Relaxed structures from a DFT study of these cases:
- interstitial He in WC (P-6m2)
- a neutral C vacancy in WC (P-6m2)
- He trapped at a vacancy of C in WC (P-6m2)
- a neutral W vacancy in WC (P-6m2)
- He trapped at a vacancy of W in WC (P-6m2)
- He migration by the interstitial mechanism in WC (P-6m2)

They can include metastable forms, forms that only their symmetry keeps from distorting, and reference structures, such as a clean host or a free molecule. Many lattices were held, and may come from another functional. Learned potentials proposed many of the starting structures, and made any amorphous part.

A supercell (64 C, 1 He and 64 W atoms), relaxed in r2SCAN:
129
Lattice="0 0 11.3592 11.6671 0 0 -5.8336 10.104 0" pbc="T T T"
W 5.848 0 0
W 8.735 0 0
W 4.389 2.533 0
W 7.293 2.526 0
W 10.196 2.533 0
W 1.46 2.669 0.001
W -2.917 5.051 0
W -0.008 5.064 0
W 2.925 5.064 0
W 5.835 5.051 0
W -1.452 7.565 0
W 1.458 7.577 0
W 4.369 7.563 0
W 7.292 7.561 0
W -2.794 10.033 0.001
W 5.709 10.03 0.001
C -0.027 1.699 1.415
C 2.944 1.7 1.416
C 5.838 1.687 1.422
C 8.746 1.687 1.422
C -1.464 4.211 1.422
C 1.458 4.234 1.428
C 4.38 4.211 1.422
C 7.292 4.209 1.421
C -2.918 6.73 1.422
C -0.001 6.736 1.423
C 2.917 6.736 1.423
C 5.834 6.73 1.422
C -4.376 9.231 1.416
C -1.438 9.25 1.428
C 4.354 9.25 1.428
C 1.457 9.262 1.423
W -0.001 -0.001 2.836
W 2.917 -0.001 2.836
W 5.838 0.002 2.844
W 8.746 0.002 2.844
W 1.458 2.526 2.836
W 4.378 2.527 2.842
W 7.292 2.526 2.842
W 10.206 2.527 2.842
W -0.004 5.054 2.844
W 2.921 5.054 2.844
W 5.835 5.051 2.841
W 8.75 5.051 2.842
W -1.458 7.572 2.844
W 1.458 7.578 2.843
W 4.375 7.572 2.844
W 7.292 7.575 2.842
C 0.002 1.682 4.254
C 2.914 1.683 4.254
C 5.833 1.684 4.261
C 8.75 1.684 4.261
C -1.459 4.21 4.261
C 1.458 4.207 4.257
C 4.375 4.21 4.261
C 7.292 4.21 4.262
C -2.918 6.735 4.261
C -0.001 6.736 4.261
C 2.917 6.736 4.261
C 5.833 6.735 4.261
C -4.376 9.264 4.254
C -1.461 9.263 4.258
C 1.458 9.262 4.261
C 4.377 9.263 4.257
W 0.001 0 5.68
W 2.916 0 5.68
W 5.832 0 5.68
W 8.752 0 5.68
W -1.457 2.525 5.679
W 1.459 2.524 5.68
W 4.374 2.525 5.68
W 7.292 2.526 5.68
W 0 5.05 5.68
W 2.917 5.05 5.68
W -2.917 5.051 5.68
W 5.834 5.051 5.68
W -4.375 7.579 5.68
W -1.46 7.578 5.68
W 1.458 7.577 5.68
W 4.377 7.578 5.68
C 0.002 1.682 7.105
C 2.914 1.683 7.105
C 5.833 1.684 7.098
C 8.75 1.684 7.098
C -1.459 4.21 7.098
C 1.458 4.207 7.102
C 4.375 4.21 7.098
C 7.292 4.21 7.098
C -2.917 6.735 7.098
C -0.001 6.735 7.098
C 2.917 6.735 7.098
C 5.833 6.735 7.098
C -4.376 9.264 7.105
C -1.461 9.263 7.102
C 1.458 9.262 7.098
C 4.377 9.263 7.102
W 2.917 -0.001 8.523
W 5.838 0.002 8.515
W 8.746 0.002 8.516
W 1.458 2.526 8.523
W 4.378 2.527 8.517
W 7.292 2.526 8.518
W 10.206 2.527 8.517
W -0.004 5.054 8.516
W 2.921 5.054 8.515
W 5.835 5.051 8.518
W 8.75 5.051 8.518
W -1.458 7.572 8.515
W 1.458 7.577 8.516
W 4.375 7.572 8.515
W 7.292 7.574 8.517
W 5.833 10.103 8.523
C -0.028 1.7 9.943
C 2.944 1.7 9.943
C 5.837 1.687 9.938
C 8.746 1.687 9.937
C -1.464 4.211 9.938
C 1.458 4.233 9.931
C 4.38 4.212 9.937
C 7.292 4.209 9.938
C -2.918 6.73 9.937
C -0.001 6.736 9.936
C 2.917 6.735 9.936
C 5.835 6.73 9.937
C -4.376 9.229 9.943
C -1.439 9.25 9.931
C 4.354 9.25 9.931
C 1.458 9.262 9.936
He 1.455 0.843 11.347

A supercell (64 C, 1 He and 64 W atoms), relaxed in r2SCAN:
129
Lattice="0 0 11.3592 11.6671 0 0 -5.8336 10.104 0" pbc="T T T"
W -1.457 2.668 0.002
W -5.712 10.033 0.001
W 2.793 10.03 0.002
C 0.021 1.696 1.409
C 2.92 1.687 1.419
C 5.829 1.687 1.419
C 8.727 1.696 1.409
C -1.459 4.232 1.426
C 1.463 4.211 1.419
C 4.375 4.209 1.418
C 7.286 4.21 1.419
C -2.918 6.736 1.421
C -0.001 6.735 1.421
C 2.917 6.73 1.419
C 5.831 6.73 1.419
C -4.356 9.25 1.426
C 1.437 9.25 1.426
C 4.374 9.236 1.409
C -1.46 9.261 1.421
W 2.921 0.001 2.841
W 5.829 0.001 2.841
W -1.459 2.525 2.835
W 1.46 2.526 2.838
W 4.375 2.526 2.839
W 7.29 2.526 2.838
W 0.004 5.054 2.841
W 2.918 5.05 2.839
W 5.832 5.05 2.839
W 8.745 5.054 2.841
W -1.459 7.577 2.84
W 1.458 7.572 2.841
W 4.375 7.575 2.839
W 7.292 7.572 2.841
W -5.834 10.103 2.835
W 2.916 10.103 2.835
C -0.003 1.682 4.252
C 2.916 1.684 4.258
C 5.833 1.684 4.258
C 8.752 1.682 4.252
C -1.459 4.207 4.255
C 1.458 4.209 4.258
C 4.374 4.209 4.258
C 7.291 4.209 4.258
C -2.918 6.735 4.258
C -0.001 6.735 4.259
C 2.916 6.735 4.258
C 5.832 6.735 4.258
C -4.378 9.263 4.255
C -1.46 9.262 4.259
C 1.46 9.262 4.255
C 4.374 9.264 4.252
W 2.915 0 5.677
W 5.834 0 5.677
W 8.751 -0.001 5.678
W 11.666 -0.001 5.678
W 1.457 2.524 5.677
W 4.375 2.525 5.677
W 7.293 2.524 5.677
W 10.208 2.524 5.678
W 0 5.049 5.677
W 8.75 5.05 5.677
W 2.917 5.051 5.677
W 5.833 5.051 5.677
W -1.459 7.577 5.677
W 1.459 7.577 5.677
W 4.375 7.578 5.677
W 7.29 7.578 5.677
C -0.003 1.682 7.103
C 2.916 1.683 7.095
C 5.832 1.683 7.095
C 8.752 1.682 7.103
C -1.459 4.207 7.099
C 1.458 4.21 7.095
C 4.374 4.209 7.095
C 7.291 4.21 7.095
C -2.918 6.735 7.096
C -0.001 6.735 7.096
C 2.916 6.735 7.095
C 5.833 6.735 7.095
C -4.378 9.262 7.099
C -1.459 9.262 7.096
C 1.459 9.262 7.099
C 4.374 9.264 7.103
W 2.921 0.001 8.513
W 5.828 0.001 8.513
W -1.459 2.527 8.522
W 1.462 2.527 8.514
W 4.375 2.526 8.515
W 7.288 2.527 8.514
W 0.004 5.054 8.513
W 2.918 5.05 8.515
W 5.832 5.05 8.515
W 8.746 5.054 8.513
W -1.459 7.577 8.514
W 1.457 7.572 8.513
W 4.375 7.572 8.514
W 7.292 7.572 8.513
W -5.833 10.102 8.522
W 2.914 10.101 8.522
C 0.032 1.702 9.935
C 2.92 1.687 9.935
C 5.828 1.687 9.935
C 8.716 1.703 9.936
C -1.459 4.234 9.929
C 1.463 4.211 9.935
C 4.375 4.209 9.935
C 7.286 4.211 9.935
C -2.918 6.736 9.934
C -0.001 6.735 9.934
C 2.917 6.73 9.935
C 5.832 6.73 9.935
C -4.355 9.249 9.93
C 1.436 9.249 9.929
C 4.374 9.222 9.935
C -1.46 9.261 9.934
He 10.207 0.842 11.231
W 2.931 0 11.357
W 5.818 0 11.357
W 1.472 2.533 11.356
W 4.375 2.525 11.356
W 7.279 2.532 11.356
W 0.008 5.063 11.357
W 2.917 5.05 11.356
W 5.833 5.05 11.356
W 8.742 5.063 11.357
W -1.459 7.577 11.357
W 1.451 7.564 11.357
W 4.375 7.561 11.356
W 7.298 7.564 11.357

A supercell (63 C, 1 He and 64 W atoms), relaxed in r2SCAN:
128
Lattice="0 0 11.3592 11.6671 0 0 -5.8336 10.104 0" pbc="T T T"
W 2.903 0.007 0.001
W 4.385 2.533 -0.001
W 7.282 2.525 0.002
W -2.912 5.046 0.002
W 0.01 5.032 0.002
W 5.842 5.055 0.002
W -4.375 7.58 0.002
W -1.461 7.573 0.002
W 1.454 7.572 0.001
W 4.375 7.574 0.002
W -0.007 10.101 0.002
W 2.909 10.096 0
C 2.899 1.71 1.42
C 5.829 1.69 1.42
C 8.75 1.676 1.421
He 0.389 2.394 1.427
C -1.445 4.144 1.42
C 1.501 4.231 1.421
C 4.386 4.218 1.42
C 7.298 4.21 1.42
C -2.92 6.73 1.42
C -0.001 6.721 1.42
C 2.925 6.737 1.42
C 5.839 6.74 1.42
C -4.411 9.288 1.42
C -1.47 9.264 1.42
C 1.447 9.255 1.421
C 4.374 9.266 1.421
W 2.903 0.007 2.839
W 4.385 2.533 2.841
W 7.282 2.526 2.839
W -2.912 5.046 2.838
W 0.01 5.033 2.839
W 2.937 5.066 2.843
W 5.842 5.055 2.839
W -4.375 7.58 2.839
W -1.461 7.573 2.839
W 1.454 7.572 2.84
W 4.375 7.573 2.839
W -0.007 10.101 2.839
W 2.908 10.096 2.841
W 10.161 2.495 2.88
W 1.525 2.564 2.905
W 5.801 10.083 2.857
C -0.007 1.678 4.239
C 2.928 1.69 4.269
C 5.832 1.682 4.261
C 8.735 1.684 4.262
C -1.461 4.202 4.264
C 1.478 4.22 4.269
C 4.385 4.214 4.264
C 7.294 4.211 4.26
C -2.916 6.733 4.257
C -0.002 6.726 4.258
C 2.918 6.738 4.262
C 5.837 6.736 4.261
C -4.379 9.262 4.264
C -1.468 9.262 4.256
C 1.454 9.259 4.261
C 4.371 9.253 4.261
W -0.002 0.002 5.681
W 1.461 2.528 5.687
W 4.381 2.528 5.683
W 7.289 2.525 5.681
W 10.211 2.519 5.684
W -0.002 5.049 5.684
W -2.915 5.051 5.679
W 2.924 5.057 5.683
W 5.839 5.053 5.68
W -4.374 7.579 5.679
W -1.46 7.575 5.678
W 1.456 7.574 5.679
W 4.376 7.576 5.68
W -2.919 10.103 5.682
W -0.004 10.102 5.679
W 2.912 10.099 5.685
C -0.001 1.684 7.1
C 2.918 1.687 7.1
C 5.834 1.681 7.1
C 8.748 1.682 7.1
C -1.458 4.209 7.1
C 1.463 4.209 7.1
C 4.38 4.212 7.1
C 7.295 4.209 7.1
C -2.917 6.734 7.1
C -0.004 6.732 7.1
C 2.916 6.739 7.1
C 5.835 6.739 7.1
C -4.375 9.262 7.1
C -1.462 9.259 7.1
C 1.454 9.259 7.1
C 4.375 9.259 7.1
W -0.002 0.002 8.518
W 1.461 2.528 8.513
W 4.381 2.528 8.518
W 7.289 2.525 8.519
W 10.211 2.519 8.515
W -0.001 5.049 8.516
W -2.915 5.051 8.521
W 2.924 5.056 8.517
W 5.839 5.053 8.52
W -4.374 7.578 8.521
W -1.46 7.575 8.522
W 1.456 7.574 8.521
W 4.376 7.576 8.519
W -2.919 10.103 8.518
W -0.004 10.102 8.521
W 2.913 10.099 8.514
C 2.927 1.69 9.93
C 5.832 1.682 9.939
C 8.735 1.684 9.937
C -1.461 4.202 9.936
C 1.478 4.219 9.931
C 4.385 4.214 9.936
C 7.294 4.211 9.94
C -2.916 6.733 9.943
C -0.002 6.726 9.942
C 2.918 6.738 9.938
C 5.837 6.736 9.939
C -4.378 9.262 9.936
C -1.468 9.262 9.943
C 1.454 9.259 9.938
C 4.372 9.253 9.938
C -0.006 1.678 9.959
W 10.162 2.494 11.32
W 1.524 2.562 11.295
W 5.802 10.083 11.342
W 2.937 5.065 11.357

A supercell (63 C, 1 He and 64 W atoms), relaxed in r2SCAN:
128
Lattice="0 0 11.3592 11.6671 0 0 -5.8336 10.104 0" pbc="T T T"
W 2.902 0.009 0.001
W 7.284 2.525 0.002
W -2.912 5.045 0.002
W 0.008 5.03 0.002
W 5.842 5.054 0.002
W -4.375 7.58 0.002
W -1.461 7.573 0.002
W 1.454 7.571 0.001
W 4.375 7.572 0.001
W -0.007 10.1 0.001
W 2.908 10.095 0
C 2.909 1.71 1.42
C 5.832 1.689 1.42
C 8.749 1.676 1.42
He 0.467 2.254 1.411
C -1.446 4.144 1.42
C 1.496 4.217 1.42
C 4.388 4.217 1.42
C 7.299 4.21 1.42
C -2.92 6.73 1.42
C -0.001 6.72 1.42
C 2.924 6.734 1.42
C 5.839 6.739 1.42
C -4.415 9.292 1.42
C -1.471 9.264 1.42
C 1.446 9.253 1.42
C 4.373 9.264 1.42
W 2.902 0.009 2.839
W 4.389 2.533 2.842
W 7.284 2.525 2.838
W -2.911 5.045 2.838
W 0.008 5.03 2.838
W 2.936 5.063 2.842
W 5.842 5.054 2.838
W -4.375 7.58 2.839
W -1.461 7.573 2.838
W 1.454 7.571 2.839
W 4.375 7.572 2.839
W -0.007 10.1 2.839
W 2.909 10.095 2.84
W 10.163 2.494 2.875
W 1.531 2.566 2.909
W 5.797 10.081 2.862
C -0.006 1.677 4.241
C 2.931 1.69 4.271
C 5.833 1.682 4.261
C 8.736 1.683 4.263
C -1.46 4.202 4.264
C 1.477 4.219 4.271
C 4.386 4.214 4.264
C 7.294 4.21 4.26
C -2.917 6.733 4.256
C -0.002 6.724 4.257
C 2.918 6.737 4.262
C 5.837 6.735 4.26
C -4.379 9.262 4.264
C -1.468 9.262 4.256
C 1.454 9.258 4.262
C 4.371 9.251 4.262
W -0.002 0.002 5.682
W 1.462 2.528 5.687
W 4.382 2.528 5.683
W 7.29 2.524 5.681
W 10.211 2.518 5.684
W -0.001 5.048 5.683
W -2.914 5.05 5.679
W 2.925 5.056 5.683
W 5.84 5.053 5.68
W -4.373 7.578 5.679
W -1.46 7.574 5.678
W 1.457 7.573 5.679
W 4.376 7.575 5.68
W -2.918 10.102 5.682
W -0.003 10.101 5.679
W 2.912 10.099 5.685
C 0 1.683 7.1
C 2.919 1.686 7.1
C 5.835 1.68 7.1
C 8.748 1.681 7.1
C -1.457 4.208 7.1
C 1.464 4.209 7.1
C 4.381 4.211 7.1
C 7.295 4.208 7.1
C -2.916 6.734 7.1
C -0.003 6.732 7.1
C 2.916 6.738 7.1
C 5.836 6.738 7.1
C -4.375 9.262 7.1
C -1.462 9.258 7.1
C 1.454 9.258 7.1
C 4.375 9.259 7.1
W -0.002 0.002 8.518
W 1.463 2.528 8.512
W 4.382 2.528 8.517
W 7.29 2.524 8.519
W 10.211 2.519 8.516
W -0.001 5.048 8.516
W -2.914 5.05 8.521
W 2.925 5.056 8.517
W 5.84 5.053 8.52
W -4.373 7.578 8.521
W -1.46 7.574 8.521
W 1.457 7.573 8.52
W 4.376 7.575 8.519
W -2.918 10.102 8.517
W -0.003 10.101 8.521
W 2.912 10.099 8.514
C 2.931 1.69 9.928
C 5.833 1.681 9.938
C 8.736 1.683 9.937
C -1.46 4.202 9.935
C 1.477 4.22 9.928
C 4.386 4.214 9.935
C 7.294 4.21 9.939
C -2.917 6.733 9.943
C -0.002 6.724 9.942
C 2.918 6.737 9.937
C 5.837 6.735 9.939
C -4.379 9.262 9.935
C -1.468 9.262 9.943
C 1.454 9.258 9.938
C 4.371 9.251 9.938
C -0.006 1.678 9.96
W 10.162 2.495 11.324
W 1.532 2.568 11.29
W 5.797 10.081 11.338
W 4.389 2.533 11.358
W 2.936 5.064 11.357

A supercell (64 C, 1 He and 63 W atoms), relaxed in r2SCAN:
128
Lattice="0 0 11.3592 11.6671 0 0 -5.8336 10.104 0" pbc="T T T"
W 5.833 -0.001 -0.001
He 11.665 0.001 -0.001
W -1.422 2.524 -0.001
W 1.422 2.524 -0.001
W 4.371 2.523 -0.001
W 7.295 2.523 -0.001
W 0.001 5.05 -0.001
W -2.917 5.052 -0.001
W 2.916 5.052 -0.001
W 5.833 5.056 -0.001
W -4.358 7.608 -0.001
W -1.459 7.577 -0.001
W 1.46 7.578 -0.001
W 4.358 7.609 -0.001
W -2.935 10.074 -0.001
W 2.936 10.073 -0.001
C 2.911 1.679 1.405
C 5.834 1.682 1.42
C 8.756 1.68 1.407
C -1.466 4.207 1.414
C 1.464 4.209 1.415
C 4.374 4.21 1.42
C 7.293 4.21 1.421
C -2.92 6.731 1.415
C 0 6.735 1.418
C 2.92 6.731 1.415
C 5.834 6.743 1.405
C -1.456 9.266 1.414
C 1.456 9.268 1.414
C 0 1.796 1.478
C -4.28 9.207 1.478
C 4.278 9.205 1.478
W -0.001 0 2.767
W 5.833 0 2.837
W -1.456 2.531 2.838
W 1.455 2.53 2.838
W 4.376 2.526 2.839
W 7.289 2.527 2.838
W 5.833 5.05 2.839
W -0.001 5.057 2.838
W 2.918 5.051 2.837
W 8.749 5.051 2.837
W -4.37 7.577 2.837
W -1.454 7.574 2.839
W 1.453 7.575 2.838
W 4.369 7.578 2.838
W -2.914 10.099 2.837
W 2.913 10.098 2.838
C -0.001 1.671 4.246
C -4.388 9.268 4.245
C 4.386 9.269 4.246
C 2.916 1.684 4.272
C 5.832 1.684 4.257
C 8.748 1.685 4.272
C -1.458 4.21 4.261
C 1.456 4.21 4.261
C 4.375 4.209 4.257
C 7.29 4.21 4.257
C -2.917 6.737 4.261
C 0 6.735 4.258
C 2.915 6.737 4.261
C 5.833 6.736 4.272
C -1.46 9.26 4.261
C 1.458 9.26 4.261
W 0 -0.001 5.679
W 2.91 0.001 5.679
W 8.755 0.002 5.679
W 1.456 2.519 5.679
W 4.373 2.524 5.679
W 7.293 2.524 5.679
W 10.209 2.52 5.679
W 0 5.05 5.679
W -2.916 5.052 5.679
W 2.915 5.052 5.679
W 5.833 5.054 5.679
W -1.46 7.578 5.679
W 1.46 7.578 5.679
W 4.379 7.582 5.679
W 7.287 7.582 5.679
W -0.001 10.102 5.679
C -0.001 1.67 7.112
C 2.916 1.684 7.086
C 5.832 1.685 7.101
C 8.748 1.685 7.086
C -1.458 4.21 7.097
C 1.456 4.21 7.097
C 4.375 4.209 7.101
C 7.29 4.21 7.101
C -2.917 6.737 7.097
C 0 6.736 7.1
C 2.915 6.737 7.097
C 5.833 6.736 7.086
C -4.388 9.268 7.112
C -1.46 9.26 7.097
C 1.458 9.26 7.097
C 4.386 9.269 7.112
W 5.833 0 8.52
W -1.456 2.531 8.52
W 1.455 2.53 8.52
W 4.376 2.526 8.519
W 7.289 2.527 8.52
W 5.833 5.05 8.519
W 0 5.057 8.52
W 2.918 5.051 8.521
W 8.749 5.051 8.52
W -4.37 7.577 8.521
W -1.454 7.574 8.519
W 1.453 7.575 8.52
W 4.369 7.578 8.52
W -2.914 10.098 8.521
W 2.913 10.098 8.52
W -0.001 0 8.592
C 5.834 1.682 9.937
C 0.001 1.796 9.88
C -1.465 4.208 9.944
C 1.464 4.208 9.943
C 4.374 4.21 9.938
C 7.293 4.21 9.937
C -2.92 6.731 9.943
C 0 6.736 9.94
C 2.92 6.731 9.943
C -4.28 9.207 9.879
C 4.278 9.205 9.88
C -1.457 9.266 9.944
C 1.456 9.268 9.944
C 2.911 1.679 9.952
C 8.756 1.68 9.951
C 5.834 6.743 9.952
